Computed values

Q: What does r2SCAN+rVV10 give for c-CeO2(111) (fluorite, Fm-3m, free-standing slab, 5 cation layers) (at -2% biaxial strain, bare) (remark: not checked against measurements)?
A: The ECoN in cation layer 1 from the surface (mean of both sides) is 7.0, the ECoN in cation layer 2 from the surface (mean of both sides) is 8.0 and the ECoN in cation layer 3 from the surface (mean of both sides) is 7.9.